Computed values

* PrN(100) [Fm-3m] covered by Rb2S3(010) [Cmc21]: r2SCAN+rVV10 ideal work of separation 0.492 J/m^2, closest atomic contact across the interface 3.25 Å, interfacial dipole -0.0652 eV
* HfZrO4(110) [P-1] [baddeleyite (110)] covered by CaAl4O7(110) [C2/c]: r2SCAN+rVV10 ideal work of separation 2.54 J/m^2, closest atomic contact across the interface 1.72 Å, interfacial dipole -0.330 eV
* Pbcn FeAl3Si2(001) on Fm-3m HoAs(100): r2SCAN+rVV10 ideal work of separation 1.28 J/m^2, closest atomic contact across the interface 2.40 Å, contact potential difference 0.461 eV
* Fd-3m LaRh2(111) on Fd-3m LaMg2(111): r2SCAN+rVV10 ideal work of separation 2.70 J/m^2, closest atomic contact across the interface 2.46 Å, contact potential difference -0.0509 eV
* K2PtCl4(001) [P4/mmm] covered by TiN(100) [Fm-3m]: r2SCAN+rVV10 (remark: this method failed a lab check: work of separation) ideal work of separation 0.278 J/m^2
* K3AuO(110) [Pm-3m] covered by Zn2SnO4(100) [Imma] [spinel (110)]: r2SCAN+rVV10 ideal work of separation 1.54 J/m^2, closest atomic contact across the interface 1.82 Å, interfacial dipole 3.07 eV
* P63/mmc MoTe2(0001) on C2221 Y3TaO7(110): r2SCAN+rVV10 ideal work of separation 0.518 J/m^2, closest atomic contact across the interface 3.24 Å, interfacial dipole -0.0920 eV
* KN3(112) [I4/mcm] covered by Ru(10-10) [P63/mmc]: r2SCAN+rVV10 (remark: this method failed a lab check: work of separation) ideal work of separation 0.896 J/m^2
* In2Si2O7(110) [C2/m] covered by ZrO2(110) [P21/c]: r2SCAN+rVV10 ideal work of separation 1.58 J/m^2, closest atomic contact across the interface 2.10 Å, interfacial dipole -1.04 eV
* Im-3m Mo(100) on Imma SiB3(100): r2SCAN+rVV10 (remark: this method failed a lab check: work of separation) ideal work of separation 4.96 J/m^2
* Pm-3m Cu3Au(111) on P63/mmc Ru(0001): r2SCAN+rVV10 ideal work of separation 4.18 J/m^2, closest atomic contact across the interface 2.65 Å, contact potential difference -0.258 eV
* W(110) [Im-3m] covered by Ti5Se4(110) [I4/m]: r2SCAN+rVV10 ideal work of separation 2.32 J/m^2, closest atomic contact across the interface 2.52 Å, contact potential difference -1.44 eV
* Cmcm La3TaO7(110) on P-421m BaS3(101): r2SCAN+rVV10 ideal work of separation 1.21 J/m^2, closest atomic contact across the interface 2.47 Å, interfacial dipole -1.46 eV
* Ru(0001) [P63/mmc] covered by Au(111) [Fm-3m], lattice match 4: r2SCAN+rVV10 ideal work of separation 3.22 J/m^2, closest atomic contact across the interface 2.67 Å, contact potential difference 0.266 eV
* I-43d Bi4Ge3O12(110) on Ia-3 In2O3(110): r2SCAN+rVV10 ideal work of separation 1.56 J/m^2, closest atomic contact across the interface 1.79 Å, interfacial dipole 0.287 eV
* Ag(111) on top of Y2SiO5(−111): r2SCAN+rVV10 (remark: this method failed a lab check: a work of adhesion's change between two substrates) ideal work of separation 0.780 J/m^2, interfacial work of adhesion (bounded above by 2γ of the metal) 0.780 J/m^2, angle of contact 112 °
* ZrO2(001) [P42/nmc] covered by CsAuCl3(001) [I4/mmm]: r2SCAN+rVV10 ideal work of separation 0.273 J/m^2, closest atomic contact across the interface 3.09 Å, interfacial dipole -1.40 eV
* Fm-3m Pt(110) on P-421c Pd4Se(100), fit 3: r2SCAN+rVV10 ideal work of separation 3.51 J/m^2, closest atomic contact across the interface 2.64 Å, contact potential difference 0.409 eV
* InTaO4(010) [P2/c] covered by RhF3(01-12) [R-3c]: r2SCAN+rVV10 ideal work of separation 1.49 J/m^2, closest atomic contact across the interface 2.09 Å, interfacial dipole 1.45 eV
* Fm-3m Ag(100) on Pm-3m VIr3(100): r2SCAN+rVV10 ideal work of separation 3.44 J/m^2, closest atomic contact across the interface 2.67 Å, contact potential difference -0.968 eV
* Fm-3m TaN(100) on Pmmn Cu3Sn(001): r2SCAN+rVV10 ideal work of separation 1.72 J/m^2, closest atomic contact across the interface 2.66 Å, contact potential difference -1.59 eV
* Re(0001) on top of TaN-terminated ε-TaN-type TaN(0001): r2SCAN+rVV10 ideal work of separation 3.50 J/m^2, interfacial work of adhesion (bounded above by 2γ of the metal) 3.50 J/m^2, angle of contact 84.7 °, interfacial distance 1.93 Å
* OsP2(010) [Pnnm] covered by Au2O3(010) [Fdd2], lattice match 2: r2SCAN+rVV10 ideal work of separation 3.50 J/m^2, closest atomic contact across the interface 1.54 Å, interfacial dipole 1.57 eV
* SrN2O6(100) [Pa-3] covered by CaZnF4(001) [I41/a]: r2SCAN+rVV10 ideal work of separation 0.664 J/m^2, closest atomic contact across the interface 2.22 Å, interfacial dipole -0.966 eV
* BeAl2O4(101) [Pnma] covered by ZnSiN2(010) [Pna21]: r2SCAN+rVV10 ideal work of separation 1.75 J/m^2, closest atomic contact across the interface 1.64 Å, interfacial dipole 0.891 eV
* HfGeTe4(010) [Cmc21] covered by GeSe(001) [Pnma]: r2SCAN+rVV10 ideal work of separation 0.209 J/m^2, closest atomic contact across the interface 2.96 Å, interfacial dipole 0.0437 eV
* SnS2(0001) [P-3m1] covered by CsN3(112) [I4/mcm]: r2SCAN+rVV10 ideal work of separation 0.242 J/m^2, closest atomic contact across the interface 3.44 Å, interfacial dipole -0.624 eV
* Fm-3m Pt(110) on P4132 Mo3Al2C(110): r2SCAN+rVV10 ideal work of separation 5.93 J/m^2, closest atomic contact across the interface 2.37 Å, contact potential difference 1.24 eV
* Pnma CaZrO3(001) on R-3 CaPtF6(01-12): r2SCAN+rVV10 ideal work of separation 0.999 J/m^2, closest atomic contact across the interface 2.24 Å, interfacial dipole -1.04 eV
* Na2S(110) [Fm-3m] covered by Ir(110) [Fm-3m], lattice match 2: r2SCAN+rVV10 (remark: this method failed a lab check: work of separation) ideal work of separation 1.66 J/m^2
* CaPdF6(01-12) [R-3] covered by RbTmS2(10-14) [R-3m]: r2SCAN+rVV10 ideal work of separation 1.49 J/m^2, closest atomic contact across the interface 2.05 Å, interfacial dipole -1.78 eV
* YF3(101) [Pnma] covered by Pr2O2S(0001) [P-3m1]: r2SCAN+rVV10 ideal work of separation 1.09 J/m^2, closest atomic contact across the interface 2.23 Å, interfacial dipole -0.792 eV